Crystal, Case, Functional, Remark, Result
amorphous In-Ga oxide (In:Ga = 1:5), "Ga atom (bonded to 4 O; 3.36 Å from the defect) at an O vacancy holding one H (charge +1; as H on metal; the missing O was bonded to 3 Ga; nearest metals Ga at 1.9 Å, Ga at 2.1 Å, Ga at 2.3 Å, In at 3.0 Å and Ga at 3.4 Å)", HSE06 on r2SCAN geometries, such values missed their lab check; a learned potential made the glass, quadrupole coupling C_Q of ⁷¹Ga 20.7 MHz
"Si(100)-(2×1) slab fully H-capped at the dimers, one H per dimer atom", "etch step (*Si)Si(OH)3 + HF(g) → *SiH + SiF(OH)3(g) (HF breaking the last Si-Si back bond; once the site has reacted with 2 H2O), 1.18 nm² surface cell", transition-state theory on ωB97M-V//r2SCAN+rVV10, r2SCAN+rVV10 missed its lab check on barriers, "log10 of the rate of crossing the barrier in s⁻¹ (from the gas at 1 Torr, per free site, 25 °C) -16.5; log10 of the rate of crossing the barrier in s⁻¹ (from the gas at 1 Torr, per free site, 250 °C) -8.2; log10 of the rate of crossing the barrier in s⁻¹ (from the gas at 1 Torr, per free site, 600 °C) -3.8; log10 of the rate constant of crossing the barrier in s⁻¹ (from the adsorbed state, 25 °C) -13.0; log10 of the rate constant of crossing the barrier in s⁻¹ (from the adsorbed state, 250 °C) -2.0; log10 of the rate constant of crossing the barrier in s⁻¹ (from the adsorbed state, 600 °C) 3.9"
wurtzite cadmium(II) sulfide, B incorporated on the S sublattice, r2SCAN+rVV10, the spin is unsure, "unpaired electrons (charge +3) 0.0; unpaired electrons (charge +1) 0.0; unpaired electrons (charge -1) 2; local moment on the B atom (charge -1, in its PAW sphere) 0.50 μB"
amorphous InGaZnO4 (cooled at 3 K/ps), "O atom (bonded to 1 In, 2 Ga and 1 Zn; 2.82 Å from the defect) at an O vacancy (charge +2; the missing O was bonded to 2 In, 1 Ga and 1 Zn; nearest metals In at 2.3 Å, Zn at 2.4 Å, In at 2.4 Å, Ga at 2.7 Å and Zn at 3.2 Å)", r²SCAN, "not checked against measurements; a learned potential made the glass; without the cell's charged background, about 0.2 eV higher per unit of positive charge; with the core hole its sign may differ", initial-state O 1s binding-energy shift (relative to its element's mean in the defect-free film) 0.81 eV; initial-state O 1s binding-energy shift (relative to the same atom without the defect) 0.17 eV
bare W(110), "reaction Mo(PhEt)2 → C16H19Mo* + H* (by C-H scission; Mo(PhEt)2 = bis(ethylbenzene)molybdenum) at a full inhibitor layer of butanal (bound by butanal → C4H7O* + ½ H2; 4.0 per nm²), 1.48 nm² cell, gas at 10 Pa", transition-state theory on rev-vdW-DF2//r2SCAN+rVV10, not checked against measurements; assumes that the H is carried off; with estimated vibrations, "log10 of the net rate per site in s⁻¹, ignoring competing reactions (150 °C) -17.9; log10 of the net rate per site in s⁻¹, ignoring competing reactions (250 °C) -15.1; log10 of the net rate per site in s⁻¹, ignoring competing reactions (350 °C) -13.1"
amorphous In-Ga-Zn oxide (In:Ga:Zn = 4:2:3), "O atom (bonded to 2 In and 1 Ga; 3.96 Å from the defect) at interstitial H (charge -1; as H on metal; nearest metals In at 1.9 Å, In at 1.9 Å, Ga at 2.8 Å, Ga at 2.9 Å and In at 3.2 Å)", r²SCAN, "not checked against measurements; a learned potential made the glass; usually not the lowest form at this charge; without the cell's charged background, about 0.2 eV higher per unit of positive charge; with the core hole its sign may differ", initial-state O 1s binding-energy shift (relative to its element's mean in the defect-free film) -0.03 eV; initial-state O 1s binding-energy shift (relative to the same atom without the defect) 0.06 eV
Sn-doped monoclinic Hf0.5Zr0.5O2 (P21/c) with 6.25% of cation sites doped and uncompensated O vacancies on 1.56% of O sites, "σ = 0, single SQS configuration, Hf15Zr15Sn2O63", HSE06 on r2SCAN+rVV10 geometries, not checked against measurements, highest filled level relative to the polar Pca21 phase's (aligned at the anions) 0.07 eV; lowest empty level relative to the polar Pca21 phase's (aligned at the anions) -0.02 eV
electron-impact dissociative attachment of Hf(O)H2 gas forming Hf(O)H and H⁻, -, PBE0-D3(BJ)//ωB97X-D3(BJ), not checked against measurements, thermochemical threshold energy at 0 K 2.28 eV
polar orthorhombic (Pca21) ZrO2 with N on 3.12% of the anion sites and compensating vacancies on 1.56% of the O sites, "stress-free, Zr32O61N2 cell, lowest unconstrained path found for polarization reversal in 32 formula units", r2SCAN+rVV10, not checked against measurements; its saddle is one of uniform reversal, switching barrier 29.8 meV per formula unit
gaseous Zr(C5H5)2Cl2, "from the crystal with space group P-1, 4 formula units per primitive cell", rev-vdW-DF2, -, dipole moment 4.42 D; lowest harmonic wavenumber 19 cm-1; mean Zr-Cl bond length 2.424 Å; mean Zr-C bond length 2.532 Å
clean TiN (100) facet, "TiCl4 adsorbed on a full inhibitor layer of acetylacetone (enol) (bound by Hacac → C5H7O2* + ½ H2; 3.4 per nm²), in-plane cell area 1.78 nm², pressure of the gas 10 Pa", transition-state theory on r2SCAN+rVV10, "not checked against measurements; the adsorbed precursor is ionized, so this holds only at about one per cell; with estimated vibrations", "log10 of the equilibrium fractional coverage by the intact molecule, ignoring reactions (250 °C) -3.3"
clean molybdenum (110) surface, "reaction MoOCl4 → MoOCl4* (between the inhibitors) at a full inhibitor layer of butanethiol (bound by BuSH → C4H9S* + ½ H2; 5.9 per nm²), in-plane cell area 1.54 nm², pressure of the gas 10 Pa", transition-state theory on rev-vdW-DF2//r2SCAN+rVV10, "not checked against measurements; each molecule is taken to wait as the bound ion; from a constrained structure, not a true saddle; the adsorbed precursor is ionized, so this holds only at about one per cell; the inhibitors move aside, over an unknown barrier; the top may be a constrained point on the way into the layer; with estimated vibrations", "log10 of the net rate per site in s⁻¹, ignoring competing reactions (250 °C) -11.1; log10 of the net rate per site in s⁻¹, ignoring competing reactions (400 °C) -7.3; log10 of the net rate per site in s⁻¹, ignoring competing reactions (550 °C) -6.0"
"hydrogen-occupied oxygen vacancy (one H) in a-In-Ga-Zn-O, metal atomic ratio In:Ga:Zn = 3:1:1", "H bound to Zn/In at 1.93/1.94 Å, q = +1, no O closer to H than the one at 2.74 Å", r²SCAN, a learned potential made the glass; this method's wavenumbers just missed their lab check, highest harmonic wavenumber of H 1115 cm-1; Bader charge of H -0.49 e
gas-phase dissociation MoCpH(CO) → MoCpH + CO, -, r2SCAN-D4//ωB97X-D3(BJ), not checked against measurements; a ground state's spin is unsure, bond dissociation energy at 0 K 2.09 eV
gas-phase dissociative ionization e⁻ + BH2(NMe2) → BH(NMe2) + H⁺ + 2 e⁻, -, B2GP-PLYP-D3(BJ)//ωB97X-D3(BJ), not checked against measurements, thermochemical threshold energy at 0 K 18.03 eV
zircon-type ZrSiO4, "Si vacancy, charge -1, spin 1/2, about C1 symmetry, nucleus: Zr with 8 O at 1.98 to 2.39 Å, 3.21 Å from the atom with the most spin", r2SCAN on HSE06 geometries, the state is in doubt, quadrupole coupling eQVzz/h of ⁹¹Zr 27.4 MHz; net spin on the atom (in its Voronoi cell) -0.003 electrons
"amorphous mixed oxide of indium, gallium and zinc in the atomic proportions 10:1:1", "Zn atom (neighbours O at 1.99, 2.02, 2.06, 2.08 and 2.09 Å; nearest metal In at 2.92 Å), non-defective cell, melt-quench realization 4", LAK ΔSCF on r2SCAN geometries, not checked against measurements; a learned potential made the glass, core-level Zn 2p binding-energy shift (relative to its element's mean in the defect-free film) -0.16 eV
amorphous Si3N4, "reaction Si-N + HCl → Si-Cl + H-N of one molecule with one Si-N bond, at one 1.74 Å bond picked for a low transition state, with the attacked Si bonded to 4 N, and the leaving N to 3 Si at angles of 91° and 124° to the bond", r2SCAN on r2SCAN+rVV10 geometries, the same calculation in r2SCAN+rVV10 missed its lab check on reaction energies; a learned potential made the glass; the molecule falls apart with no barrier; the attacked bond doesn't fully break, "reaction energy (from the free gas and the empty glass, negative if favourable) 1.97 eV"
SiICH3 adsorbed on Cu(111), -, optB88-vdW//rev-vdW-DF2, "the same calculation in rev-vdW-DF2 missed its lab check; some starts fell apart, so it may be short-lived", "formation energy (against CH4(g), SiH4(g), HI(g) and H2(g)) 0.65 eV"
the reaction HCOOH* → CHOH* + O* on Ru(0001) precovered with 1.3 PhEt per nm², "1.59 nm² cell, PhEt: ethylbenzene", harmonic transition-state theory on RPBE//rev-vdW-DF2, any barrier to entering the layer is left out, "log10 of the reaction probability per collision from the gas (300 °C, if the layer doesn't block it) -12.9"
coincidence interface of Ru(0001) with Ti-terminated TiN(111), "16:13 heterointerface supercell, azimuthal angle 13.9°, misfit strain of 0.3% and 0.3% accommodated in TiN", RPBE, the same calculation in r2SCAN missed its lab check; an idealized interface, work of adhesion 4.44 J/m²
gas-phase reaction Ti(NEtMe)(OMe)3 → Ti(NHMe)(OMe)3 + C2H4, -, transition-state theory on ωB97M-V//PBE0-D3(BJ), not checked against measurements, log10 of the high-pressure rate constant in s⁻¹ (200 °C) -17.8; log10 of the high-pressure rate constant in s⁻¹ (300 °C) -12.4; log10 of the high-pressure rate constant in s⁻¹ (400 °C) -8.5
the reaction SiH4* + Cl* → SiH3* + HCl* on Si-terminated IrSi(011) (axes b < a < c), -, harmonic transition-state theory on RPBE//rev-vdW-DF2, -, "log10 of the forward rate constant in s⁻¹ (200 °C, per site at unit coverages) -2.1; log10 of the forward rate constant in s⁻¹ (300 °C, per site at unit coverages) 0.3; log10 of the forward rate constant in s⁻¹ (400 °C, per site at unit coverages) 2.0; log10 of the backward rate constant in s⁻¹ (300 °C, per site at unit coverages) 1.6"
wurtzite AlN with 33.3% Sb on the cation sublattice, "zero stress, single Al32Sb16N48 SQS, monodomain state", r2SCAN+rVV10, "the gap is narrow, which makes responses unsure; functionals disagree widely", clamped-ion piezoelectric constant e33 -0.64 C/m²; internal-strain part of the piezoelectric constant e33 1.52 C/m²